Formula & System & Theory & Remark & Segregation energy from the same sort of site in bulk TiSi2 (negative if bound) at the most stable site [eV] \\
\hline
interstitial N at the (113) twin boundary of C54-TiSi2 & solute coverage 1.4 nm⁻², axes a < b < c & RPBE & not checked against measurements & -1.73 \\